Calculated properties

Cu4Al3 (C2/m), (100) surface, 12.7 Å film | EAM (force field) | γ_surf: 1.5 J/m²